Calculated properties

cubic Al [Fm-3m, #225], ruthenium impurity atoms dissolved by DFT-r2SCAN (remark: this method missed its lab check on differences between solutes) -> equilibrium E_a for diffusion via vacancies, from the ground-state site 2.86 eV
hexagonal Hf [P63/mmc, #194], tantalum impurity atoms dissolved by optB86b-vdW on r2SCAN geometries (remark: the same calculation in r2SCAN missed its lab check on differences between solutes) -> equilibrium E_a for diffusion via vacancies, from the ground-state site 3.23 eV
W [Pm-3n], dissolved Mo by RPBE on r2SCAN geometries (remark: the same calculation in r2SCAN missed its lab check on differences between solutes) -> equilibrium E_a for diffusion via vacancies, from the ground-state site 6.19 eV
cubic Ag [Fm-3m, #225], calcium impurity atoms dissolved by DFT-r2SCAN (remark: this method missed its lab check on differences between solutes) -> equilibrium E_a for diffusion via vacancies, from the ground-state site 1.22 eV